Simulation summary

tetragonal iron oxyfluoride (FeOF) [I41/a, No. 88] was studied in r2SCAN+U, where its formation energy equals -2.11 eV per atom.
monoclinic Ba2Ca2Rh [C2/m, No. 12] was studied in r2SCAN+rVV10, where its formation energy equals -0.17 eV per atom.
Within r2SCAN meta-GGA, monoclinic EuNiGe [P21/c, No. 14] is found to have a formation energy of -0.62 eV per atom.
TiFePt2 [P4/mmm] was studied in r2SCAN meta-GGA, where its formation energy equals -0.76 eV per atom.